When GaN(10-10) with 1.0 × 10¹⁴ NH2 cm⁻² replaced by Br, starting from one NH2 per top Ga and one H per top N (in-plane supercell area: 0.99 nm2) is calculated with rev-vdW-DF2//r2SCAN+rVV10, the vacuum-level shift ΔE_vac from the unmodified surface, with the slab-interior potential as reference is 0.42 eV.